Simulation summary

Cu$_{2}$O(100) at a bridging OH coverage of 5.6 nm⁻² (a proxy for the native oxide on Cu) versus amorphous SiO$_{2}$ at a surface OH coverage of 4.1 nm⁻², initial uptake of MoCl5 after the inhibitor bis(dimethylamino)dimethylsilane (100 Pa; a full layer wherever it stays), P$_{prec}$ = 10 Pa / transition-state theory on r2SCAN+rVV10 (no better than guessing on published processes) (remark: this method missed its lab check on sticking probabilities; first steps on ideal surfaces, not a film's selectivity; one patch of a glass that a learned potential made; the slab has a lower form; this approach missed its lab check on selectivity; uptake on oxidised Cu may be too high) / orders of magnitude in uptake-rate ratio, oxidized Cu over SiO$_{2}$, at 250 °C: 6.8